First-principles data

Calculations on a 2D sheet of Sc2Sb2Se3STe2 with PET-MAD-S 1.6 (machine-learned potential) yield a mixing energy relative to isostructural ScSbSe2Te and ScSbS2Te sheets of -20.40 meV per atom.